* LiCo(PO4)F (No. 2): Boltzmann equation in r2SCAN+U wave-like tunneling fraction of the lattice thermal conductivity at room temperature from the Boltzmann transport equation with r2SCAN+U 11.56 %, mean fractional linewidth ⟨Γ/ω⟩ at room temperature from the r2SCAN+U phonon Boltzmann equation 3.01 %
* NaAgCu2O4 (No. 2): Boltzmann equation in r2SCAN+U wave-like tunneling fraction of the lattice thermal conductivity at room temperature from the Boltzmann transport equation with r2SCAN+U 1.98 %
* AgCu3O4 (No. 84): Boltzmann equation in r2SCAN+U wave-like tunneling fraction of the lattice thermal conductivity at room temperature from the Boltzmann transport equation with r2SCAN+U 1.97 %, mean fractional phonon linewidth ⟨Γ/ω⟩ at room temperature from r²SCAN+U 1.1 %
* BaCu14O8 (No. 50): Boltzmann equation in r2SCAN+U wave-like tunneling fraction of the lattice thermal conductivity at room temperature from the Boltzmann transport equation with r2SCAN+U 29.81 %, ratio of κ_ph along the most conductive direction to that along the least conductive (300 K, Boltzmann equation, r²SCAN+U) 2.15, smallest principal value of the lattice thermal conductivity tensor at room temperature from the Boltzmann transport equation with r²SCAN+U 0.65 W/(m K), mean fractional linewidth ⟨Γ/ω⟩ at room temperature from the r2SCAN+U phonon Boltzmann equation 4.10 %, r2SCAN+U direction-averaged lattice thermal conductivity κ_L at room temperature 1.11 W/(m K)
* AlTi(BO3)2 (No. 13): Boltzmann equation in r2SCAN+U wave-like tunneling fraction of the lattice thermal conductivity at room temperature from the Boltzmann transport equation with r2SCAN+U 3.75 %, mean fractional linewidth ⟨Γ/ω⟩ at room temperature from the r2SCAN+U phonon Boltzmann equation 0.92 %
* AlMoF6 (No. 14): Boltzmann equation in r2SCAN+U+rVV10 wave-like tunneling fraction of the lattice thermal conductivity at room temperature from the Boltzmann transport equation with r2SCAN+U 5.40 %, mean fractional linewidth ⟨Γ/ω⟩ at room temperature from the r2SCAN+U phonon Boltzmann equation 1.90 %
* Ta2V4O9 (No. 158): Boltzmann equation in r2SCAN+U wave-like tunneling fraction of the lattice thermal conductivity at room temperature from the Boltzmann transport equation with r2SCAN+U 2.60 %, mean fractional linewidth ⟨Γ/ω⟩ at room temperature from the r2SCAN+U phonon Boltzmann equation 1.25 %
* WMo2O6 (Pbcn): Boltzmann equation in r2SCAN+U wave-like tunneling fraction of the lattice thermal conductivity at room temperature from the Boltzmann transport equation with r2SCAN+U 2.56 %, mean fractional linewidth ⟨Γ/ω⟩ at room temperature from the r2SCAN+U phonon Boltzmann equation 0.89 %
* spinel Cu2GeO4 (No. 141): Boltzmann equation in r2SCAN+U wave-like tunneling fraction of the lattice thermal conductivity at room temperature from the Boltzmann transport equation with r2SCAN+U 2.75 %, mean fractional linewidth ⟨Γ/ω⟩ at room temperature from the r2SCAN+U phonon Boltzmann equation 1.11 %
* columbite-type NiV2O6 (No. 60): Boltzmann equation in r2SCAN+U wave-like tunneling fraction of the lattice thermal conductivity at room temperature from the Boltzmann transport equation with r2SCAN+U 12.18 %, mean fractional linewidth ⟨Γ/ω⟩ at room temperature from the r2SCAN+U phonon Boltzmann equation 2.01 %
* Co2(TeO3)Cl2 (No. 11): Boltzmann equation in r2SCAN+U+rVV10 wave-like tunneling fraction of the lattice thermal conductivity at room temperature from the Boltzmann transport equation with r2SCAN+U 9.47 %, avg. phonon Γ/ω (r2SCAN+U+vdW, 300 K) 2.8 %
* CuAlO2 (No. 194): Boltzmann equation in r2SCAN+U wave-like tunneling fraction of the lattice thermal conductivity at room temperature from the Boltzmann transport equation with r2SCAN+U 4.78 %, ratio of κ_ph along the most conductive direction to that along the least conductive (300 K, Boltzmann equation, r²SCAN+U) 1.49, smallest principal value of the lattice thermal conductivity tensor at room temperature from the Boltzmann transport equation with r²SCAN+U 52.37 W/(m K), mean fractional linewidth ⟨Γ/ω⟩ at room temperature from the r2SCAN+U phonon Boltzmann equation 2.34 %, orientation-averaged phonon thermal conductivity at room temperature from r²SCAN+U Boltzmann transport calculations 61.00 W/(m K), average lattice thermal conductivity at room temperature for a grain size of 20 nm (r2SCAN+U) 17.3 W/(m K); vs expt.: CuAlO2 (delafossite, R-3m): thermal conductivity 3.5 W/(m K) (298 K)
* KCoMn2O6 (C2/m): Boltzmann equation in r2SCAN+U wave-like tunneling fraction of the lattice thermal conductivity at room temperature from the Boltzmann transport equation with r2SCAN+U 1.36 %, mean fractional phonon linewidth ⟨Γ/ω⟩ at room temperature from r²SCAN+U 0.8 %
* Mn2InO5 (No. 55): Boltzmann equation in r2SCAN+U wave-like tunneling fraction of the lattice thermal conductivity at room temperature from the Boltzmann transport equation with r2SCAN+U 9.02 %, mean fractional linewidth ⟨Γ/ω⟩ at room temperature from the r2SCAN+U phonon Boltzmann equation 1.70 %
* AgCuO2 (No. 10): Boltzmann equation in r2SCAN+U wave-like tunneling fraction of the lattice thermal conductivity at room temperature from the Boltzmann transport equation with r2SCAN+U 3.38 %, mean fractional linewidth ⟨Γ/ω⟩ at room temperature from the r2SCAN+U phonon Boltzmann equation 3.46 %
* Ga4V2O9 (No. 165): Boltzmann equation in r2SCAN+U wave-like tunneling fraction of the lattice thermal conductivity at room temperature from the Boltzmann transport equation with r2SCAN+U 16.85 %, mean fractional linewidth ⟨Γ/ω⟩ at room temperature from the r2SCAN+U phonon Boltzmann equation 2.94 %
* Cu2NiO3 (No. 59): Boltzmann equation in r2SCAN+U wave-like tunneling fraction of the lattice thermal conductivity at room temperature from the Boltzmann transport equation with r2SCAN+U 1.78 %, mean fractional phonon linewidth ⟨Γ/ω⟩ at room temperature from r²SCAN+U 1.5 %
* NiPtO3 (No. 14): Boltzmann equation in r2SCAN+U wave-like tunneling fraction of the lattice thermal conductivity at room temperature from the Boltzmann transport equation with r2SCAN+U 1.03 %, mean fractional linewidth ⟨Γ/ω⟩ at room temperature from the r2SCAN+U phonon Boltzmann equation 0.74 %
* BaZnMoF7 (No. 14): Boltzmann equation in r2SCAN+U wave-like tunneling fraction of the lattice thermal conductivity at room temperature from the Boltzmann transport equation with r2SCAN+U 31.37 %, mean fractional phonon linewidth ⟨Γ/ω⟩ at room temperature from r²SCAN+U 4.2 %
* CuTiO3 (P-1): Boltzmann equation in r2SCAN+U wave-like tunneling fraction of the lattice thermal conductivity at room temperature from the Boltzmann transport equation with r2SCAN+U 6.55 %, mean fractional linewidth ⟨Γ/ω⟩ at room temperature from the r2SCAN+U phonon Boltzmann equation 2.55 %
* Sr2Cu(PO4)2 (No. 12): Boltzmann equation in r2SCAN+U wave-like tunneling fraction of the lattice thermal conductivity at room temperature from the Boltzmann transport equation with r2SCAN+U 9.07 %, mean fractional linewidth ⟨Γ/ω⟩ at room temperature from the r2SCAN+U phonon Boltzmann equation 2.67 %
* BaCuO2(O2) (P-1): Boltzmann equation in r2SCAN+U wave-like tunneling fraction of the lattice thermal conductivity at room temperature from the Boltzmann transport equation with r2SCAN+U 7.87 %, mean fractional linewidth ⟨Γ/ω⟩ at room temperature from the r2SCAN+U phonon Boltzmann equation 3.90 %
* Na4NpO5 (No. 87): Boltzmann equation in r2SCAN+U wave-like tunneling fraction of the lattice thermal conductivity at room temperature from the Boltzmann transport equation with r2SCAN+U 5.00 %, κ_lat anisotropy (most conductive over least conductive direction) at room temperature calculated with r2SCAN+U 1.5, mean fractional phonon linewidth ⟨Γ/ω⟩ at room temperature from r²SCAN+U 2.9 %
* MoBO3 (No. 15): Boltzmann equation in r2SCAN+U wave-like tunneling fraction of the lattice thermal conductivity at room temperature from the Boltzmann transport equation with r2SCAN+U 0.82 %, mean fractional linewidth ⟨Γ/ω⟩ at room temperature from the r2SCAN+U phonon Boltzmann equation 0.60 %
* Mg2VO3 (No. 164): Boltzmann equation in r2SCAN+U wave-like tunneling fraction of the lattice thermal conductivity at room temperature from the Boltzmann transport equation with r2SCAN+U 0.73 %, mean fractional phonon linewidth ⟨Γ/ω⟩ at room temperature from r²SCAN+U 0.6 %
* Y2Cu2O5 (No. 62): Boltzmann equation in r2SCAN+U wave-like tunneling fraction of the lattice thermal conductivity at room temperature from the Boltzmann transport equation with r2SCAN+U 7.00 %, mean fractional linewidth ⟨Γ/ω⟩ at room temperature from the r2SCAN+U phonon Boltzmann equation 2.40 %
* CdZn3Ni4Pd2Pt2O16 (No. 5): Boltzmann equation in r2SCAN+U wave-like tunneling fraction of the lattice thermal conductivity at room temperature from the Boltzmann transport equation with r2SCAN+U 1.69 %, mean fractional linewidth ⟨Γ/ω⟩ at room temperature from the r2SCAN+U phonon Boltzmann equation 0.88 %